Simulation summary

[Sc(NH2O)(H2O)5]²⁺(aq), pentagonal bipyramidal, singlet, ligand bound by 1 O on N and 1 amine N; ligand, in any protonation state: hydroxylamine; B3LYP-D4/C-PCM with 12 explicit outer waters; mean bond length from Sc to the ligand's O on N: 2.020 Å; mean bond length from Sc to the ligand's amine N: 2.206 Å; mean bond length from Sc to water: 2.200 Å; number of hydrogen bonds donated to the outer waters: 10; number of hydrogen bonds accepted from the outer waters: 3